Relaxed structures from a DFT study of interstitial V at the Lomer edge dislocation in Si (Fd-3m)

They can include metastable forms and reference structures, such as a clean host or a free molecule. Learned potentials proposed many of the starting structures, and made any amorphous part.

The defect in the dipole's cell (Si560V, charge +2, net moment 3 μB), relaxed in r2SCAN:
561
Lattice="19.118 -19.3038 -1.9265 19.1181 19.3038 1.9234 0 0 15.3992" pbc="T T T"
Si 19.204 -17.25 -0.003
Si 21.219 -15.865 -0.003
Si 17.398 -15.84 -0.003
Si 15.898 -11.678 -0.002
Si 19.631 -11.74 -0.002
Si 23.47 -11.733 -0.003
Si 12.131 -11.552 -0.003
Si 25.449 -10.368 -0.003
Si 10.198 -10.29 0.002
Si 14.056 -10.29 -0.002
Si 17.787 -10.317 -0.002
Si 21.553 -10.345 -0.003
Si 8.272 -6.47 -0.001
Si 12.112 -6.471 -0.002
Si 15.822 -6.31 -0.002
Si 19.522 -6.2 -0.005
Si 23.396 -6.166 -0.001
Si 27.352 -6.035 -0.002
Si 31.277 -6.035 -0.002
Si 10.192 -5.237 -0.002
Si 6.489 -5.021 -0.001
Si 13.895 -5.023 -0.002
Si 17.574 -4.816 -0.004
Si 21.388 -4.816 -0.01
Si 25.291 -4.739 -0.003
Si 33.339 -4.74 -0.003
Si 29.313 -4.572 -0.004
Si 9 -1.244 -0.002
Si 11.381 -1.245 -0.001
Si 5.412 -0.765 -0.001
Si 14.968 -0.766 -0.003
Si 1.544 -0.71 -0.001
Si 18.837 -0.711 -0.004
Si 22.711 -0.665 -0.006
Si 35.912 -0.67 -0.004
Si 26.658 -0.56 -0.015
Si 31.978 -0.55 -0.005
Si 25.703 3.745 1.842
Si 18.855 -18.592 1.923
Si 17.586 -14.486 1.923
Si 21.398 -14.496 1.922
Si 19.536 -13.106 1.923
Si 23.398 -13.135 1.922
Si 15.836 -12.99 1.923
Si 10.194 -9.008 1.924
Si 14.05 -9.007 1.923
Si 17.782 -8.983 1.923
Si 21.551 -8.955 1.922
Si 25.449 -8.934 1.922
Si 29.313 -8.926 1.922
Si 8.263 -7.743 1.924
Si 12.127 -7.745 1.923
Si 15.895 -7.621 1.923
Si 19.627 -7.563 1.922
Si 23.47 -7.57 1.922
Si 27.376 -7.483 1.922
Si 10.191 -3.992 1.924
Si 6.582 -3.721 1.924
Si 13.799 -3.723 1.923
Si 17.378 -3.463 1.922
Si 21.194 -3.454 1.915
Si 25.165 -3.343 1.928
Si 33.471 -3.345 1.922
Si 29.324 -3.111 1.923
Si 8.503 -2.477 1.923
Si 11.879 -2.477 1.924
Si 4.986 -2.097 1.924
Si 15.393 -2.097 1.923
Si 19.186 -2.055 1.92
Si 23.043 -2.05 1.895
Si 35.574 -2.02 1.921
Si 27.062 -1.888 1.915
Si 31.575 -1.896 1.918
Si 7.939 1.895 1.924
Si 12.444 1.895 1.923
Si 3.941 2.021 1.924
Si 16.445 2.021 1.921
Si 20.305 2.057 1.912
Si 24.068 2.089 1.906
Si 34.531 2.099 1.918
Si 27.669 2.475 1.861
Si 31.015 2.496 1.897
Si 10.191 3.113 1.923
Si 6.045 3.344 1.923
Si 14.339 3.344 1.923
Si 18.284 3.442 1.921
Si 22.105 3.486 1.921
Si 32.944 3.732 1.916
Si 29.329 4.016 1.921
Si 8.257 7.484 1.924
Si 12.129 7.484 1.924
Si 16.034 7.571 1.923
Si 19.873 7.569 1.921
Si 23.617 7.625 1.927
Si 27.378 7.755 1.924
Si 10.193 8.928 1.924
Si 14.054 8.936 1.924
Si 17.949 8.961 1.923
Si 21.721 8.984 1.927
Si 25.455 9.016 1.925
Si 23.68 12.996 1.922
Si 16.113 13.137 1.924
Si 19.977 13.109 1.923
Si 18.113 14.497 1.923
Si 21.927 14.489 1.923
Si 19.204 -17.25 3.848
Si 21.219 -15.866 3.848
Si 17.397 -15.84 3.848
Si 15.897 -11.679 3.849
Si 19.63 -11.74 3.848
Si 23.47 -11.733 3.847
Si 25.449 -10.369 3.847
Si 10.198 -10.29 3.846
Si 14.055 -10.29 3.848
Si 17.787 -10.318 3.848
Si 21.553 -10.345 3.847
Si 8.272 -6.47 3.849
Si 12.112 -6.471 3.849
Si 15.822 -6.311 3.848
Si 19.524 -6.197 3.847
Si 23.393 -6.169 3.847
Si 27.353 -6.036 3.847
Si 31.278 -6.035 3.847
Si 10.192 -5.237 3.849
Si 6.489 -5.021 3.849
Si 13.895 -5.023 3.848
Si 17.574 -4.816 3.848
Si 21.39 -4.812 3.847
Si 25.288 -4.745 3.847
Si 33.339 -4.741 3.847
Si 29.314 -4.572 3.847
Si 8.999 -1.245 3.848
Si 11.379 -1.245 3.849
Si 5.412 -0.765 3.849
Si 14.96 -0.767 3.848
Si 22.57 -0.775 3.847
Si 1.544 -0.71 3.849
Si 18.813 -0.719 3.848
Si 35.914 -0.67 3.846
Si 31.986 -0.56 3.847
Si 26.668 -0.536 3.848
Si 7.545 0.546 3.849
Si 12.832 0.546 3.848
Si 24.344 0.63 3.847
Si 3.606 0.669 3.849
Si 16.763 0.669 3.848
Si 20.602 0.722 3.847
Si 34.112 0.77 3.846
Si 28.218 1.22 3.847
Si 30.593 1.278 3.848
V 25.971 2.316 3.848
Si 10.192 4.573 3.849
Si 6.17 4.741 3.849
Si 14.213 4.74 3.849
Si 18.103 4.808 3.848
Si 21.904 4.826 3.848
Si 25.619 5.026 3.847
Si 33.027 5.025 3.847
Si 29.33 5.25 3.847
Si 8.231 6.037 3.849
Si 12.152 6.037 3.849
Si 16.102 6.17 3.849
Si 19.957 6.207 3.848
Si 23.668 6.296 3.848
Si 27.409 6.473 3.848
Si 31.252 6.481 3.847
Si 17.954 10.35 3.849
Si 21.723 10.324 3.848
Si 25.456 10.301 3.848
Si 14.057 10.371 3.849
Si 16.035 11.736 3.849
Si 19.876 11.743 3.848
Si 23.611 11.685 3.848
Si 12.13 11.821 3.849
Si 22.119 15.844 3.848
Si 18.296 15.867 3.848
Si 20.311 17.251 3.848
Si 12.131 -11.552 3.85
Si 18.855 -18.593 5.773
Si 17.586 -14.485 5.774
Si 21.398 -14.496 5.772
Si 19.536 -13.106 5.773
Si 23.398 -13.134 5.772
Si 15.837 -12.988 5.775
Si 10.192 -9.011 5.773
Si 14.05 -9.008 5.774
Si 17.782 -8.984 5.773
Si 21.55 -8.955 5.772
Si 25.449 -8.934 5.772
Si 29.313 -8.926 5.772
Si 8.262 -7.746 5.773
Si 12.125 -7.747 5.772
Si 15.894 -7.622 5.773
Si 19.626 -7.563 5.773
Si 23.469 -7.57 5.772
Si 27.376 -7.484 5.772
Si 10.191 -3.992 5.774
Si 6.582 -3.721 5.774
Si 13.799 -3.723 5.774
Si 17.378 -3.462 5.773
Si 21.194 -3.453 5.779
Si 25.165 -3.343 5.766
Si 33.471 -3.345 5.772
Si 29.324 -3.111 5.771
Si 8.503 -2.477 5.774
Si 11.879 -2.477 5.774
Si 4.986 -2.097 5.774
Si 15.393 -2.097 5.773
Si 19.186 -2.055 5.776
Si 23.044 -2.05 5.799
Si 35.574 -2.02 5.772
Si 27.062 -1.888 5.78
Si 31.575 -1.896 5.776
Si 7.939 1.895 5.774
Si 12.444 1.895 5.774
Si 3.941 2.021 5.774
Si 16.445 2.021 5.775
Si 20.306 2.057 5.783
Si 24.068 2.089 5.79
Si 34.53 2.098 5.774
Si 27.669 2.476 5.833
Si 31.015 2.496 5.798
Si 10.191 3.112 5.774
Si 6.045 3.344 5.774
Si 14.339 3.344 5.774
Si 18.285 3.441 5.775
Si 22.105 3.486 5.775
Si 32.944 3.733 5.778
Si 29.329 4.016 5.773
Si 8.257 7.484 5.774
Si 12.129 7.484 5.773
Si 16.034 7.571 5.774
Si 19.873 7.569 5.775
Si 23.617 7.625 5.768
Si 27.378 7.755 5.771
Si 10.193 8.928 5.773
Si 14.054 8.936 5.773
Si 17.949 8.961 5.774
Si 21.721 8.984 5.768
Si 25.455 9.016 5.77
Si 23.68 12.996 5.773
Si 16.114 13.136 5.774
Si 19.978 13.109 5.773
Si 18.113 14.497 5.773
Si 21.927 14.489 5.773
Si 25.703 3.746 5.853
Si 19.205 -17.25 7.698
Si 21.22 -15.866 7.697
Si 17.398 -15.841 7.698
Si 15.898 -11.677 7.7
Si 19.631 -11.739 7.698
Si 23.47 -11.733 7.697
Si 12.13 -11.553 7.701
Si 25.449 -10.368 7.697
Si 10.198 -10.29 7.698
Si 14.055 -10.291 7.698
Si 17.788 -10.317 7.699
Si 21.553 -10.345 7.697
Si 8.271 -6.471 7.698
Si 12.111 -6.473 7.698
Si 15.822 -6.31 7.698
Si 19.522 -6.199 7.699
Si 23.396 -6.166 7.695
Si 27.352 -6.035 7.696
Si 31.278 -6.035 7.696
Si 10.192 -5.237 7.698
Si 6.489 -5.022 7.699
Si 13.894 -5.024 7.698
Si 17.573 -4.816 7.699
Si 21.388 -4.816 7.705
Si 25.291 -4.739 7.697
Si 33.339 -4.74 7.697
Si 29.313 -4.572 7.698
Si 9 -1.244 7.698
Si 11.381 -1.245 7.699
Si 5.412 -0.765 7.699
Si 14.968 -0.766 7.698
Si 1.544 -0.711 7.699
Si 18.837 -0.711 7.699
Si 22.711 -0.665 7.7
Si 35.913 -0.67 7.697
Si 26.658 -0.56 7.71
Si 31.978 -0.55 7.699
Si 7.545 0.546 7.699
Si 12.836 0.546 7.699
Si 3.606 0.669 7.699
Si 16.775 0.668 7.699
Si 20.648 0.709 7.703
Si 24.536 0.754 7.71
Si 34.108 0.766 7.699
Si 28.138 1.204 7.731
Si 30.52 1.238 7.708
Si 10.192 4.573 7.699
Si 6.17 4.741 7.698
Si 14.213 4.741 7.699
Si 18.103 4.809 7.7
Si 21.915 4.824 7.709
Si 33.028 5.03 7.703
Si 29.323 5.246 7.709
Si 8.231 6.037 7.698
Si 12.152 6.037 7.698
Si 16.102 6.17 7.699
Si 19.963 6.202 7.7
Si 23.658 6.325 7.7
Si 27.408 6.486 7.697
Si 31.245 6.478 7.698
Si 17.954 10.349 7.699
Si 21.725 10.319 7.696
Si 25.455 10.297 7.698
Si 14.057 10.37 7.698
Si 16.036 11.735 7.699
Si 19.878 11.741 7.696
Si 23.611 11.683 7.697
Si 12.13 11.821 7.698
Si 22.119 15.844 7.698
Si 18.296 15.867 7.698
Si 20.311 17.251 7.698
Si 25.602 5.065 7.757
Si 18.855 -18.593 9.623
Si 17.586 -14.485 9.622
Si 21.398 -14.496 9.622
Si 19.536 -13.106 9.622
Si 23.398 -13.134 9.622
Si 15.833 -12.992 9.623
Si 10.192 -9.009 9.624
Si 14.05 -9.008 9.623
Si 17.783 -8.983 9.624
Si 21.552 -8.954 9.621
Si 25.449 -8.934 9.622
Si 29.312 -8.926 9.621
Si 8.262 -7.744 9.624
Si 12.126 -7.746 9.623
Si 15.894 -7.622 9.623
Si 19.627 -7.562 9.625
Si 23.471 -7.568 9.621
Si 27.376 -7.483 9.622
Si 10.191 -3.993 9.623
Si 6.582 -3.722 9.624
Si 13.8 -3.723 9.623
Si 17.382 -3.46 9.622
Si 21.209 -3.435 9.621
Si 25.16 -3.346 9.624
Si 33.469 -3.344 9.622
Si 29.321 -3.113 9.623
Si 8.503 -2.477 9.623
Si 11.88 -2.478 9.624
Si 4.987 -2.098 9.624
Si 15.396 -2.098 9.623
Si 19.191 -2.054 9.623
Si 23.055 -2.023 9.624
Si 35.574 -2.022 9.622
Si 27.06 -1.908 9.632
Si 31.574 -1.897 9.624
Si 7.939 1.896 9.623
Si 12.442 1.895 9.623
Si 3.941 2.021 9.624
Si 16.441 2.021 9.624
Si 20.296 2.054 9.626
Si 24.091 2.097 9.627
Si 34.531 2.099 9.623
Si 27.634 2.477 9.63
Si 31.012 2.48 9.628
Si 10.19 3.112 9.623
Si 6.045 3.344 9.623
Si 14.336 3.343 9.624
Si 18.28 3.438 9.624
Si 22.106 3.459 9.626
Si 25.703 3.702 9.639
Si 32.935 3.723 9.623
Si 29.321 3.991 9.626
Si 8.257 7.484 9.623
Si 12.129 7.484 9.623
Si 16.033 7.571 9.624
Si 19.873 7.567 9.625
Si 23.609 7.632 9.63
Si 27.38 7.755 9.629
Si 10.193 8.928 9.623
Si 14.053 8.936 9.623
Si 17.949 8.959 9.624
Si 21.717 8.989 9.623
Si 25.455 9.014 9.623
Si 23.68 12.995 9.622
Si 16.113 13.137 9.623
Si 19.978 13.108 9.622
Si 18.114 14.497 9.622
Si 21.928 14.489 9.622
Si 19.205 -17.25 11.547
Si 21.22 -15.866 11.547
Si 17.398 -15.841 11.547
Si 15.898 -11.678 11.546
Si 19.632 -11.738 11.547
Si 23.47 -11.732 11.546
Si 12.13 -11.553 11.546
Si 25.45 -10.368 11.547
Si 10.198 -10.29 11.549
Si 14.054 -10.291 11.547
Si 17.787 -10.319 11.547
Si 21.555 -10.344 11.547
Si 8.272 -6.471 11.549
Si 12.112 -6.472 11.549
Si 15.823 -6.309 11.548
Si 19.528 -6.192 11.547
Si 23.394 -6.168 11.547
Si 27.352 -6.036 11.547
Si 31.278 -6.036 11.547
Si 10.192 -5.237 11.549
Si 6.489 -5.022 11.549
Si 13.895 -5.023 11.548
Si 17.575 -4.815 11.547
Si 21.394 -4.804 11.547
Si 25.287 -4.746 11.546
Si 33.339 -4.741 11.547
Si 29.315 -4.575 11.547
Si 9.001 -1.244 11.548
Si 11.381 -1.245 11.548
Si 5.412 -0.765 11.549
Si 14.968 -0.766 11.547
Si 1.545 -0.71 11.549
Si 18.839 -0.711 11.547
Si 22.713 -0.669 11.547
Si 35.912 -0.669 11.546
Si 26.664 -0.547 11.547
Si 31.974 -0.547 11.547
Si 7.545 0.546 11.548
Si 12.836 0.546 11.548
Si 3.606 0.669 11.549
Si 16.776 0.668 11.547
Si 20.649 0.708 11.547
Si 24.527 0.756 11.547
Si 34.106 0.765 11.546
Si 28.133 1.233 11.546
Si 30.514 1.24 11.547
Si 10.191 4.573 11.548
Si 6.17 4.741 11.548
Si 14.213 4.741 11.548
Si 18.103 4.809 11.548
Si 21.919 4.819 11.548
Si 25.607 5.03 11.547
Si 33.024 5.025 11.546
Si 29.319 5.242 11.547
Si 8.231 6.037 11.548
Si 12.152 6.037 11.548
Si 16.102 6.169 11.548
Si 19.966 6.197 11.548
Si 23.674 6.308 11.547
Si 27.396 6.47 11.547
Si 31.241 6.473 11.546
Si 17.953 10.35 11.548
Si 21.721 10.325 11.547
Si 25.455 10.299 11.547
Si 14.057 10.371 11.548
Si 16.035 11.736 11.548
Si 19.876 11.744 11.548
Si 23.611 11.684 11.547
Si 12.13 11.822 11.548
Si 22.119 15.843 11.548
Si 18.297 15.865 11.548
Si 20.311 17.251 11.548
Si 18.855 -18.593 13.472
Si 17.586 -14.485 13.471
Si 21.399 -14.496 13.472
Si 19.537 -13.106 13.472
Si 23.398 -13.134 13.471
Si 15.837 -12.988 13.471
Si 10.192 -9.011 13.474
Si 14.05 -9.008 13.472
Si 17.782 -8.984 13.471
Si 21.551 -8.954 13.472
Si 25.449 -8.934 13.472
Si 29.313 -8.926 13.472
Si 8.262 -7.746 13.474
Si 12.125 -7.747 13.474
Si 15.894 -7.622 13.472
Si 19.627 -7.563 13.469
Si 23.47 -7.568 13.472
Si 27.376 -7.483 13.471
Si 10.192 -3.992 13.473
Si 6.582 -3.721 13.473
Si 13.801 -3.722 13.473
Si 17.382 -3.46 13.472
Si 21.209 -3.435 13.473
Si 25.16 -3.346 13.469
Si 33.469 -3.344 13.471
Si 29.32 -3.113 13.47
Si 8.504 -2.477 13.473
Si 11.88 -2.477 13.473
Si 4.987 -2.097 13.474
Si 15.396 -2.098 13.472
Si 19.192 -2.054 13.471
Si 23.056 -2.023 13.47
Si 35.574 -2.021 13.471
Si 27.06 -1.908 13.462
Si 31.574 -1.897 13.469
Si 7.939 1.896 13.473
Si 12.442 1.895 13.473
Si 3.941 2.021 13.473
Si 16.441 2.021 13.472
Si 20.296 2.054 13.469
Si 24.091 2.097 13.468
Si 34.531 2.099 13.469
Si 27.634 2.477 13.463
Si 31.012 2.48 13.467
Si 10.19 3.112 13.473
Si 6.045 3.344 13.473
Si 14.336 3.343 13.473
Si 18.28 3.438 13.472
Si 22.106 3.459 13.47
Si 25.703 3.702 13.455
Si 32.936 3.723 13.47
Si 29.321 3.991 13.468
Si 8.257 7.484 13.473
Si 12.128 7.484 13.473
Si 16.032 7.572 13.473
Si 19.873 7.567 13.47
Si 23.609 7.632 13.464
Si 27.379 7.754 13.466
Si 10.192 8.928 13.473
Si 14.053 8.937 13.473
Si 17.949 8.96 13.473
Si 21.716 8.988 13.472
Si 25.455 9.014 13.472
Si 23.68 12.995 13.473
Si 16.113 13.137 13.473
Si 19.978 13.108 13.474
Si 18.114 14.496 13.474
Si 21.928 14.489 13.473
Si 25.603 5.065 15.337
Si 7.545 0.546 15.398
Si 12.836 0.546 15.397
Si 3.606 0.669 15.399
Si 16.775 0.668 15.396
Si 20.647 0.709 15.391
Si 24.535 0.754 15.385
Si 34.108 0.767 15.394
Si 28.137 1.205 15.362
Si 30.519 1.237 15.386
Si 10.192 4.573 15.398
Si 6.17 4.741 15.398
Si 14.213 4.741 15.397
Si 18.103 4.809 15.395
Si 21.915 4.825 15.386
Si 33.028 5.03 15.39
Si 29.323 5.246 15.385
Si 8.231 6.037 15.398
Si 12.152 6.037 15.398
Si 16.102 6.17 15.398
Si 19.962 6.202 15.396
Si 23.658 6.325 15.395
Si 27.409 6.486 15.398
Si 31.245 6.478 15.395
Si 17.954 10.35 15.398
Si 21.725 10.319 15.399
Si 25.455 10.297 15.397
Si 14.057 10.371 15.398
Si 16.035 11.736 15.398
Si 19.878 11.741 15.399
Si 23.611 11.683 15.398
Si 12.13 11.822 15.398
Si 22.119 15.844 15.398
Si 18.296 15.867 15.398
Si 20.311 17.251 15.397
